DFT results

BLYP run on monoclinic Zn4Ag4ScYSr2 (space group C2/m) (remark: doubtful: it includes the strain energy of another functional's geometry) finished: heat of formation = -0.4 eV/atom
r2SCAN run on trigonal TiK2N2 (space group P-3m1), biaxial ε_∥ = -2.4%, (0001) plane finished: strain perpendicular to the (0001) plane = 0.475 %
HISS run on tetragonal Ga2Ni4FeMn (space group P4/mmm) (remark: doubtful: it relaxed to a cell whose proportions differ from the given one's by over 8%) finished: D(E) averaged from about 0.2 eV below to about 0.2 eV above E_F = 0.185 states/eV per atom, degree of spin polarisation around E_F = 31.57 %, maximum atom-resolved spin moment = 4.192 μB
PBEsol+DMFT run on C14 Cr2Ti, biaxial ε_∥ = -2%, (0001) plane finished: largest long-lived d-shell local moment in the paramagnetic state = 0.158 μB, max. d-shell μ_inst = 2.005 μB, quasiparticle mass renormalization = 1.230
PBEsol run on orthorhombic Al2CoSO8 (space group Cmmm), biaxial ε_∥ = -1.6%, (001) plane finished: net spin moment = 0.1 μB per atom
PET-OMAD-S (machine-learned potential) run on monoclinic GaIn5N2As4 (space group Cm), (010)-plane biaxial strain: -3%, cell clamped out of plane finished: strain energy = 20.95 meV atom⁻¹, mean biaxial stress (tension positive) = -5.175 GPa
LDA (VWN) run on α-elemental iron, biaxial ε_∥ = +3%, (110) plane finished: D(E) averaged from about 0.2 eV below to about 0.2 eV above E_F = 0.983 states/eV per atom, average band velocity magnitude at E_F = 4.025 10⁵ m/s, degree of spin polarisation around E_F = 41.49 %, maximum atom-resolved spin moment = 2.146 μB; vs measured: unstrained Fe (bcc, Im-3m): ordered moment 2.2 μB (for Fe, 0 K, neutron diffraction)
PET-MAD-S 1.6 (machine-learned potential) run on tetragonal TaAuF6 (space group P42/mcm) (remark: without LO-TO splitting) finished: highest optical phonon frequency at Γ = 709 cm^-1